Computed values

formula; space group; functional; remark; enthalpy of mixing ΔH_mix from the P4/mbm end members Hf3In4 and Zr3In4 [meV atom⁻¹]
Hf3Zr3In8; Amm2; WC; doubtful: it includes the strain energy of another functional's geometry; -11.77